First-principles data

Task: estimate the G0W0@ωB97X-D3(BJ)//ωB97X-D3(BJ) result for gaseous InMe(OSiMe3) (name: methyl(trimethylsiloxo)indium) (remark: not checked against measurements).
Answer: binding energy of occupied level 13 counted down from the HOMO, degenerate levels counted once 21.9 eV, binding energy of occupied level 14 counted down from the HOMO, degenerate levels counted once 22.5 eV, binding energy of occupied level 15 counted down from the HOMO, degenerate levels counted once 24.3 eV, binding energy of occupied level 16 counted down from the HOMO, degenerate levels counted once 24.5 eV, binding energy of occupied level 17 counted down from the HOMO, degenerate levels counted once 24.6 eV and binding energy of occupied level 18 counted down from the HOMO, degenerate levels counted once 28.4 eV